Calculated properties

wurtzite AlN (10-10) surface, thickness t = 13.5 Å
functional: DFT-LDA
calculated energy gap: 2.74 eV
measured: bulk AlN (2H, P63mc): band gap = 6.2 eV (300 K)

Cd5Hg3SSeTe6 (P1)
functional: AM05
calculated energy gap: 0.00 eV